We ran transition-state theory with Eckart tunneling on PBE0-D3(BJ)//ωB97X-D3(BJ) on the gas-phase silylation ZnCl2 + SiHCl3 → Zn(SiCl3)Cl + HCl (remark: not checked against measurements) and found that its log10 of the rate constant in cm³ molecule⁻¹ s⁻¹ (100 °C, high-pressure limit) is -36.9, its log10 of the rate constant in cm³ molecule⁻¹ s⁻¹ (200 °C, high-pressure limit) is -31.8, its log10 of the rate constant in cm³ molecule⁻¹ s⁻¹ (300 °C, high-pressure limit) is -28.5 and its log10 of the rate constant in cm³ molecule⁻¹ s⁻¹ (400 °C, high-pressure limit) is -26.1. When a 5-atom tungsten nucleus on the clean monoclinic HfO<sub>2</sub>(-111) surface (most stable configuration found, no reaction with the surface) is calculated with DFT (PBEsol) (remark: the same calculation in r2SCAN+rVV10 missed its lab check; rests on an intact structure that is metastable against reacting with the surface), the binding energy per atom against isolated adatoms (positive if bound) is 3.36 eV, the energy to detach one atom as an isolated adatom is 4.39 eV, the energy per atom relative to the bulk metal is 2.97 eV, the binding energy per atom against free atoms (positive if bound) is 6.17 eV and the energy to split into adsorbed clusters of 3 and 2 atoms is 5.23 eV. When defective TiO<sub>2</sub> (structure type α-PbO<sub>2</sub>) with 1 O missing and 2 Ti substituted by Dy in 8 f.u. (space group P1, fully optimized lattice, most stable atomic arrangement found) is calculated with r2SCAN+rVV10 (remark: not checked against measurements; the α-PbO2-type cell is probably only metastable; the α-PbO2-type cell is partly reconstructed; the α-PbO2-type cell's phonons weren't tested), the shortest lattice constant is 4.702 Å, the middle lattice constant is 5.102 Å, the longest lattice constant is 5.413 Å, the volume per formula unit is 32.36 Å³ and the largest displacement from an ideal site is 0.95 Å. We ran r2SCAN meta-GGA on Ti at the Σ7 (21-30)[0001] symmetric tilt grain boundary in hcp Ru (substituting for Ru, 1.64 solute atoms per nm²) and found that its shortest Ti-Ru distance is 2.66 Å, its Bader charge of the Ti solute is 1.49 e and its expansion normal to the boundary, relative to the clean one is 0.03 Å. When the reaction Mo(CO)6* → Mo(CO)5* + CO* on Si-terminated tetragonal MoSi2(112) is calculated with rev-vdW-DF2, the Mo-C distance in the transition state (breaking bond) is 3.10 Å, the magnitude of the transition state's imaginary frequency (rigid slab) is 37 cm-1, the net Bader charge on the adsorbate in the transition state is -2.08 e and the zero-point correction to the forward barrier is -0.01 eV. When an interstitial O2 molecule in amorphous Ga2O3 is calculated with HISS (remark: a learned potential made the glass; not checked against measurements, and a related check on crystals missed), the standard deviation over sites beside voids of the transition level (0/-2) is 0.25 eV, the standard deviation over sites beside voids of the transition level (0/-1) is 0.42 eV and the standard deviation over sites beside voids of the transition level (-1/-2) is 0.37 eV. We ran r2SCAN + Boltzmann transport with electron-phonon scattering on cubic LuRu (No. 221) (remark: this method missed its lab check on Hall coefficients for a constant mean free path) and found that its ordinary weak-field Hall coefficient at 295 K (negative if electron-like) is 0.972 ×10⁻¹⁰ m³/C and its phonon-limited Hall mobility at 295 K is 14 cm²/(V s). We ran r2SCAN on r2SCAN+rVV10 geometries on a surface Ir atom (bonded to 9 Ir, and to F of the adsorbate; level with the adsorbate-free surface's top heavy atom; one of 2 alike) beside reacted NF3 (split into FN (on Ir) and 2 × F (on Ir)) on clean Ir(111) surface (areal coverage of 0.98 per square nanometer) (remark: other products may be lower) and found that its Bader charge of Ir (ground state) is 0.32 e and its Bader charge of Ir (with the core hole, counting its charge) is 0.13 e. When the gas-phase dissociative electron attachment e⁻ + PhCF3 → C7H4F3⁻ (SMILES FC(F)(F)c1[c]cccc1) + H (parent molecule: trifluoromethylbenzene) is calculated with r2SCAN-D4//ωB97X-D3(BJ) (remark: not checked against measurements), the thermochemical threshold energy at 0 K is 3.11 eV. When interstitial O in amorphous In-Zn oxide (In:Zn = 1:5) (charge 0, as a peroxide ion, with O bonded to Zn at 1.99 Å, In at 2.21 Å, and O bonded to Zn at 2.03 Å, In at 2.20 Å, In at 2.47 Å) is calculated with r2SCAN meta-GGA (remark: a learned potential made the glass), the O-O bond length is 1.485 Å, the highest harmonic wavenumber of the defect's atoms, with the host held is 867 cm-1 and the mean Bader charge of that O is -0.71 e. We ran r2SCAN+rVV10 on HCOOH on amorphous SiO<sub>2</sub> bearing 2.1 nm⁻² –OSi(CH3)3 and 2.1 nm⁻² OH (not dissociated, surface concentration 0.69E14 cm-2) (remark: distant slab atoms move, so it may depend on the cell's size; one small patch, and a learned potential made the glass; the surface is metastable, as it has a lower form; at best metastable, as a reacted form is lower in r2SCAN+rVV10) and found that its deformation energy of the surface is 0.19 eV, its deformation energy of the adsorbate is 0.03 eV, its interaction energy of the deformed adsorbate and surface is -0.92 eV, its nonlocal dispersion term of the adsorption energy is -0.24 eV, its zero-point energy change on adsorption is 0.05 eV and its highest harmonic wavenumber of the adsorbate is 3426 cm-1. When Ta incorporated on the Ga sublattice in zinc blende GaAs (defect conc. 1E20/cm³, zero charge, 2 unpaired e⁻) is calculated with HSE06 (partly with r2SCAN force constants) + T-matrix and Boltzmann transport (remark: the same calculation in r2SCAN missed its lab check; leaves out scattering by the defect's spin or reorientation; from a small supercell, whose images affect the defect strongly), the reduction of the lattice thermal conductivity at 300 K is 42 % and the added thermal resistivity at 300 K is 16 m K/kW. When gaseous OsOCl4 (name: tetrachlorooxoosmium) is calculated with ωB97X-D3(BJ), the zero-point energy is 0.258 eV, the lowest harmonic wavenumber is 60 cm-1 and the highest harmonic wavenumber is 1148 cm-1. When the gas-phase ligand exchange Pt(MeCp)(CH3)3 + BH3 → PtH(MeCp)(CH3)2 + BH2CH3 is calculated with r2SCAN-D4//ωB97X-D3(BJ) (remark: not checked against measurements), the reaction enthalpy at 298 K is -72.2 kJ/mol. We ran r2SCAN + Boltzmann transport with a constant relaxation time on orthorhombic Lu<sub>2</sub>Pt (No. 62) (structure optimized with r2SCAN, axes chosen so that c > a > b) (remark: this method missed its lab check on Hall coefficients for a constant mean free path; a component's sign depends on the scattering that is assumed; so anisotropic that a polycrystal's value can lie far from the mean) and found that its ordinary weak-field Hall coefficient at 295 K (negative if electron-like) (field along a) is -2.54 ×10⁻¹⁰ m³/C, its ordinary weak-field Hall coefficient at 295 K (negative if electron-like) (field along b) is 3.26 ×10⁻¹⁰ m³/C, its ordinary weak-field Hall coefficient at 295 K (negative if electron-like) (field along c) is -0.644 ×10⁻¹⁰ m³/C and its ordinary weak-field Hall coefficient at 295 K (negative if electron-like) (averaged over directions) is 0.026 ×10⁻¹⁰ m³/C. We ran ωB97M-V//r2SCAN+rVV10 on the reaction N-H* + SiH3(NSi2H6) → N-SiH2(NSi2H6)* + H2 (first ligand exchange) on β-Si3N4(0001) with 6.0 NH2 and 6.0 NH per nm² (1.50 nm² cell) (remark: not checked against measurements) and found that its adsorption energy before reaction (negative if bound) is -0.55 eV, its reaction energy (from the separated reactants to the separated products) is -0.78 eV, its reaction energy (from the separated reactants to the separated products, at the best site found) is -0.99 eV and its reaction energy (from the separated reactants to the adsorbed products, before desorption) is -0.73 eV. We ran r2SCAN+rVV10//rev-vdW-DF2 on the Langmuir–Hinshelwood reaction between Al(N(CH<sub>3</sub>)<sub>2</sub>)3* and ScCl<sub>3</sub>* yielding Al(N(CH<sub>3</sub>)<sub>2</sub>)3Cl* and ScCl<sub>2</sub>* on the Al/Sc-terminated Al<sub>3</sub>Sc(111) slab (remark: this method puts whole depositions too far uphill) and found that its reaction energy (each species adsorbed separately) is 0.65 eV. We ran r2SCAN+rVV10 on r2SCAN geometries on an Y atom dissolved interstitially in amorphous SiO<sub>2</sub> (ensemble mean over amorphous models, lowest-energy site in each) (remark: not checked against measurements; a learned potential made the glass) and found that its transition level above valence band (+1/0) is 4.73 eV. When H incorporated on the N sublattice in wurtzite AlN (-1 charge state, spin 1/2, H relaxed to an interstitial-like position next to its vacated site) is calculated with r2SCAN meta-GGA, the displacement of H from the lattice site is 1.37 Å. We ran ωB97X-D3(BJ) on gaseous Sn(OH)3⁻ (singlet, anion of: trihydroxotin) and found that its zero-point energy is 1.047 eV, its lowest harmonic wavenumber is 143 cm-1 and its highest harmonic wavenumber is 3857 cm-1. When Ta interstitial migration in zinc blende Si<sub>0.5</sub>Ge<sub>0.5</sub> (an ordered alloy, path: the lowest for long-range travel, charge +1) is calculated with r2SCAN meta-GGA (remark: not checked against measurements), the lowest principal value of the saddle's elastic dipole less the ground state's orientation average (positive if it expands the crystal) is 4.2 eV, the middle principal value of the saddle's elastic dipole less the ground state's orientation average (positive if it expands the crystal) is 4.7 eV and the highest principal value of the saddle's elastic dipole less the ground state's orientation average (positive if it expands the crystal) is 14.0 eV. When the reaction YCl* + F* + SiCl4(g) → YCl2* + SiFCl3(g) at a top Y atom (originally bonded to 8 F) on YF<sub>3</sub>(010) (periodic surface cell, 1.66 nm² in area) is calculated with rev-vdW-DF2//r2SCAN+rVV10 (remark: not checked against measurements), the reaction energy of the ligand's uptake is -0.32 eV. We ran r2SCAN+rVV10 on an antiparallel bilayer of HfS2 on ZrS2 with its upper layer shifted 1/6 of the cell's long diagonal from AbC CbA stacking (sites lettered from the bottom, anions in capitals, strained to a common lattice, AbC AcB is at 1/3) (remark: not checked against measurements) and found that its energy relative to AbC AcB stacking is 37.81 meV per unit cell, its interlayer spacing between the facing atomic planes is 3.354 Å and its electrostatic potential step (vacuum above minus below) is 33.2 mV. When the aqueous cleavage of the Sn-O bond of Sn(CH3)(OH)2-OSn(OH)2CH3 (a cluster model of a tin-oxo resist) by two HF (3 additional explicit water molecules, 1 M preassociated etchant, incoming ligand binds to the metal first) is calculated with r2SCAN-D4/SMD//B3LYP-D4 (remark: this method missed its lab check; includes the metal's uptake of water; the metal may hold too few waters; forms with a further bridge, which can be much lower, were left out), the Gibbs energy of the fourth intermediate relative to the separated reactants (with the bond whole and a new group other than water on the metal, 25 °C) is -71.7 kJ/mol, the Gibbs energy of the fifth transition state relative to the separated reactants (Sn-O breaks, 25 °C) is -42.7 kJ/mol and the Gibbs energy of the product complex relative to the separated reactants (25 °C) is -55.7 kJ/mol.